DFT results

PET-OMat-S (machine-learned potential) predicts that BaPtZn2Sn [I4mm] has an elastic stiffness coefficient c$_{44}$ of 17.77 GPa, a VRH Poisson's ratio of 0.370, a longitudinal wave speed c$_{L}$ in a polycrystal of 3.116 km s⁻¹, a transverse elastic wave velocity in the polycrystal of 1.415 km s⁻¹ and a θ$_{D}$ from the mean sound velocity of 164.5 K. optB88-vdW predicts that LaAuGa$_{6}$ [P4/mmm] (external pressure of 20 GPa) has a calculated electronic band gap of 0.00 eV. DFT-PBEsol gives ZrTi3S8 [R-3m] a V/N of 19.6 Å³/atom. r²SCAN+rVV10 gives hafnium monosilicide [Fm$\bar{3}$m] (remark: doubtful: it includes the strain energy of another functional's geometry) an enthalpy of formation of -0.61 eV/atom. Experimentally, HfSi (Pnma) has a formation enthalpy of -34 kcal/mol (298 K, listed as formation energy).